First-principles data

According to PBE, the neutral point defect V$_{\mathrm{Al}}$ (site 1 of 2) in Ga$_2$AlP$_3$ (P3m1) (36-atom supercell, referenced to the pure elements) has an E$_f$ of 4.9 eV.